First-principles data

DFT (PBEsol) run on Ga3InS4 [#6] finished: ΔH_f = -0.57 eV atom⁻¹
DFT (PBEsol) run on C3N2Nb4 [#12] finished: ΔH_f = -0.56 eV atom⁻¹
DFT (PBEsol) run on Li4Nb3O12Ta [#146] finished: ΔH_f = -2.68 eV atom⁻¹
DFT (PBE) run on Ba2Pb2ZrNb3O12 [I4mm] (remark: doubtful: it includes the strain energy of another functional's geometry) finished: ΔH_f = -2.46 eV atom⁻¹
DFT (PBE) run on NiPdSn2 [#31] (remark: doubtful: it includes the strain energy of another functional's geometry) finished: ΔH_f = -0.17 eV atom⁻¹
PW91 run on Ge3Li18Si5 [#156] finished: ΔH_f = -0.31 eV atom⁻¹
vdW-DF-cx run on MnP-type WP [Pnma] (remark: doubtful: it includes the strain energy of another functional's geometry) finished: ΔH_f = -0.41 eV atom⁻¹
r2SCAN+rVV10 run on Ni3PtSb4Y4 [#215] finished: ΔH_f = -1.08 eV atom⁻¹
MACE-MPA-0 (machine-learned potential) run on C6GePbSi6Sn2 [#6], ultrathin sheet, 1L (remark: doubtful: it includes the strain energy of another functional's geometry) finished: ΔH_f = 0.24 eV atom⁻¹
rev-vdW-DF2 run on NbS4Sn [#10], ultrathin sheet, 1L finished: ΔH_f = -0.67 eV atom⁻¹
RPBE run on Hf6O16SiSn [#12] (remark: doubtful: it includes the strain energy of another functional's geometry) finished: ΔH_f = -2.88 eV atom⁻¹
DFT (PBE) run on wilkmanite (Ni3Se4) [#12] finished: ΔH_f = -0.28 eV atom⁻¹